Simulation summary

With DFT (r2SCAN), we obtain for CuRu₂P₄O₁₄ (space group P-1, #2) a calculated band gap Eg of the nonmetallic spin channel of 2.08 eV.
Calculations on CoSr₂O₄ (space group C2/m, #12) with r2SCAN+U yield a calculated band gap Eg of the nonmetallic spin channel of 1.10 eV.
Calculations on Ni3Nb(PO4)4 (space group Pm) with r2SCAN+U yield a calculated band gap Eg of the nonmetallic spin channel of 2.43 eV.
With r2SCAN+rVV10, we obtain for CuCs₄P₂ (space group R-3m, #166) a calculated band gap Eg of the nonmetallic spin channel of 1.28 eV.
With DFT (r2SCAN), we obtain for MgN₃O₉ (space group Cc, #9) a calculated band gap Eg of the nonmetallic spin channel of 4.10 eV.
With DFT (r2SCAN), we obtain for Zr₂P₃O₁₂ (space group Pbcn, #60) a calculated band gap Eg of the nonmetallic spin channel of 5.44 eV.
With DFT (r2SCAN), we obtain for CdNaCs₂F₆ (space group Fm-3m, #225) a calculated band gap Eg of the nonmetallic spin channel of 6.87 eV.
Calculations on MnAg₂NaCl₆ (space group P1, #1) with r2SCAN+U yield a calculated band gap Eg of the nonmetallic spin channel of 3.62 eV.
With r2SCAN+U, we obtain for TlNp2Br8 (space group P-1) a calculated band gap Eg of the nonmetallic spin channel of 3.10 eV.
Calculations on Fe₂ZnCsCl₈ (space group C2/m, #12) with r2SCAN+U+rVV10 yield a calculated band gap Eg of the nonmetallic spin channel of 4.69 eV.
With DFT (r2SCAN), we obtain for KPt(PO4)2 (space group P-3) a calculated band gap Eg of the nonmetallic spin channel of 2.93 eV.
Calculations on Ce₃O₄Te (space group P4/mmm, #123) with r2SCAN+U yield a calculated band gap Eg of the nonmetallic spin channel of 1.85 eV.
Calculations on Rb3As2 (space group C2/c) with r2SCAN+rVV10 yield a calculated band gap Eg of the nonmetallic spin channel of 1.04 eV.
With DFT (r2SCAN), we obtain for RhMgGd₂O₆ (space group P2₁/c, #14) a calculated band gap Eg of the nonmetallic spin channel of 2.60 eV.
With DFT (r2SCAN), we obtain for Mn₂CoNa₂S₆ (space group C2/m, #12) a calculated band gap Eg of the nonmetallic spin channel of 1.45 eV.
Calculations on RhCuNa₂O₄ (space group P2/m, #10) with DFT (r2SCAN) yield a calculated band gap Eg of the nonmetallic spin channel of 1.96 eV.
Calculations on Cu3O2(AsF6) (space group C2/m) with r2SCAN+U+rVV10 yield a calculated band gap Eg of the nonmetallic spin channel of 1.94 eV.
With r2SCAN+rVV10, we obtain for Pt₂CuF₁₂ (space group P-1, #2) a calculated band gap Eg of the nonmetallic spin channel of 3.14 eV.
With DFT (r2SCAN), we obtain for AlNiFeNb (space group F-43m, #216) a calculated band gap Eg of the nonmetallic spin channel of 0.56 eV.
Calculations on Cd₂CuCs₃Cl₉ (space group P-3m1, #164) with r2SCAN+rVV10 yield a calculated band gap Eg of the nonmetallic spin channel of 2.36 eV.
With DFT (r2SCAN), we obtain for Zn₂KCs₃F₉ (space group P-3m1, #164) a calculated band gap Eg of the nonmetallic spin channel of 6.30 eV.
Calculations on Ba2GaAmSe5 (space group P-1) with r2SCAN+rVV10 yield a calculated band gap Eg of the nonmetallic spin channel of 2.42 eV.
Calculations on NdNiO3 (space group Pnma) with r2SCAN+U (remark: 4f levels left out) yield a calculated band gap Eg of the nonmetallic spin channel of 2.74 eV.
With r2SCAN+U, we obtain for V4O7F5 (space group C2) a calculated band gap Eg of the nonmetallic spin channel of 2.60 eV.